Simulation summary

monoclinic HfO2, interstitial copper, charge 0, spin 1/2, about C1 symmetry, nucleus: Hf with 7 O at 2.05 to 2.24 Å, 4.83 Å from the atom with the most spin by DD-PBE0 on HSE06 geometries (remark: hardly checked against measurements for such a metal; this charge is never the stable one; the orbital term is left out, and may be large; the isotropic part lacks core polarization) => isotropic hyperfine coupling constant of ¹⁷⁷Hf 23.4 MHz, ¹⁷⁷Hf dipolar HFC A_dip (A∥ = A_iso + 2A_dip) -0.68 MHz